Calculated properties

When a neutral magnesium vacancy (site 2 of 3) in Sr2Mg4SnGe3 [P-4m2] (30-atom supercell) is calculated with BEEF-vdW, the N(E) within ~0.4 eV of E_F is 0.358 states/eV per atom.